DFT results

[MACE-MPA-0 (machine-learned potential)] LuNbS₄ in I4̄m2 (remark: without LO-TO splitting): highest optical phonon frequency at Γ = 332 cm-1
[rigid-ion Morse (force field)] ZrSnSi₂O₈ in Pm (remark: without LO-TO splitting): highest optical phonon frequency at Γ = 961 cm-1
[MACE-MPA-0+D3(BJ) (machine-learned potential)] ordered HfS₀.₅Se₁.₅ in P3m1, -1.5% biaxial strain in the (0001) plane, other dimensions held (remark: without LO-TO splitting): highest optical phonon frequency at Γ = 315 cm-1
[r²SCAN+D3(BJ)] ordered Ga₀.₂Al₀.₈P in R3m (remark: without LO-TO splitting): highest optical phonon frequency at Γ = 488 cm-1